{"formula": "clean TiN (100) facet", "case": "tris(methylcyclopentadienyl)yttrium adsorbed on a full inhibitor layer of butanethiol (bound by BuSH → C4H9S* + ½ H2; 5.6 per nm²), 1.78 nm² cell, gas at 10 Pa", "xc": "transition-state theory on rev-vdW-DF2//r²SCAN+rVV10", "remark": "not checked against measurements; its electronic state is in doubt; the reference layer relaxed to a lower form; with estimated vibrations", "log10 of the equilibrium fractional coverage by the intact molecule, ignoring reactions (250 °C)": -10.6}